First-principles data

crystal, method, interfacial energy [J m-2]
Be5Au/BAs(110), r2SCAN, 1.18
"Ir2Si/Si(100), with Y segregated at the interface", r2SCAN, -0.55
Bi/AlN(10-10), r2SCAN, 2.15
Y/AlAs(001), r2SCAN, -2.19
Lu/ZnS(001), r2SCAN, -3.82
TiIr3 on AlN(0001), r2SCAN, 2.07
ZrNi/GaAs(110), r2SCAN, 0.31
V3Si/3C-SiC(100), r2SCAN, 2.04
"TaSi2/Si(111), with Sn segregated at the interface", r2SCAN, 1.82
ReO3 on Si(111), r2SCAN, -3.71
TaNi2/Ge(110), r2SCAN, 0.94
LaCu2/β-Ga2O3(-201), r2SCAN, -3.72
YZn12/Ge(111), r2SCAN, 0.66
NbCrN on Ge(001), r2SCAN, 0.62
ScGa/AlGaN2(10-10), r2SCAN, 0.20
VPd2 on InGaAs2(110), r2SCAN, 0.37
"Rh2Si/Si(100), with Mg segregated at the interface", r2SCAN, 0.21
"ErSi on Si(001), with segregated Zn", r2SCAN, 1.01
TaSn2/ZnSe(001), r2SCAN, 0.67
Rh2Sn/Ge(110), r2SCAN, 0.09
HfIr3 on SiGe(110), r2SCAN, -0.02
LaZn5/4H-SiC(000-1), r2SCAN, 1.69
VPt2/InP(110), r2SCAN, 0.64
TiPdGe/4H-SiC(000-1), r2SCAN, 1.23
IrSi on BeTe(001), r2SCAN, 1.63
NbNi3/GaSb(110), r2SCAN, 0.64
NbNi3 on CdZnTe2(001), r2SCAN, 1.15
NiGa/ZnSe(110), r2SCAN, 1.10
Ta2Ni/α-Ga2O3(0001), r2SCAN, -2.16
RhIn/c-BN(110), r2SCAN, 3.74
La on AlGaAs2(001), r2SCAN, -3.17
GdB2/3C-SiC(100), r2SCAN, 1.83